DFT results

amorphous InGaZnO_x (In/Ga/Zn molar ratio 5/1/6), O atom (bonded to 4 Zn at 1.96 to 2.04 Å), sample 6, generated by quenching, no defect introduced; LAK on r2SCAN geometries (remark: such values missed their lab check; a learned potential made the glass); ¹⁷O quadrupole coupling constant (C_Q) -2.33 MHz